Simulation summary

- hexagonal GaN, Mn-for-Ga substitution (Mn_Ga), charge +2, spin 1, about C3v symmetry, nucleus: Ga with 4 N at 1.94 to 1.96 Å, 5.53 Å from the atom with the most spin, mean of 6 alike: DD-PBE0 on HSE06 geometries e²qQ/h for ⁶⁹Ga 4.96 MHz, local spin population from Voronoi analysis 0.000 electrons
- beta-Ga2O3 [C2/m], Al on Ga's site next to interstitial O, charge -1, spin 1/2, on the Ga site with 6 O at a mean 2.00 Å, about C1 symmetry, nucleus: Ga with 6 O at 1.93 to 2.15 Å, 2.54 Å from the atom with the most spin: DD-PBE0 on HSE06 geometries (remark: this charge is never the stable one) e²qQ/h for ⁶⁹Ga 20.6 MHz, local spin population from Voronoi analysis -0.005 electrons